Calculated properties

Cu6GeMoS8 in P63mc
functional: r²SCAN shifted to the HSE06 gap
refractive index at 589 nm (E ⊥ c): 3.39
refractive index along the c axis at 589 nm: 3.35

Mg3ZrZn4 in P4/mmm
functional: r²SCAN
wavelength of the dip in reflectivity: 550 nm
reflectivity at the dip wavelength: 56 %

B4FeNa3O9 in P21/m, monoclinic
functional: r²SCAN+U
hole effective mass along [010]: 3.4 m₀
m*h,a: 42 m₀

K2Co(NO2)2Cl2 in P-1
functional: r²SCAN+U
magnetic moment: 0.00 μB per atom